| crystal | space group | system | functional | remark | surface energy per unit area [J/m²] |
|---|---|---|---|---|---|
| Ti3CN2 | P-3m1, no. 164 | (10-10) facet, 7.8 Å film | LDA | doubtful: it includes the strain energy of another functional's geometry | 3.62 |
| tetragonal WO3 | P4/ncc, no. 130 | (100) facet, 13.4 Å film | PBE | - | 0.79 |